Simulation summary

According to r2SCAN, lead on a ruthenium site at a coherent twin boundary (CTB) on (111) in Ru (space group Fm-3m) has a Bader charge of Pb at the site nearest the fault plane of 0.32 e, a dNN(Pb), site closest to fault plane of 2.738 Å, a Bader charge on Pb in the bulk-like region far from the fault of 0.30 e, a nearest-neighbor distance of Pb far from the fault of 2.785 Å and a relaxation volume far from the fault of 9.1 Å^3.